Simulation summary

Al₄Cu₄Pd₄Ti₂ZrHf (I-42m, tetragonal) / PBEsol / average volume per atom: 14.8 Å3/atom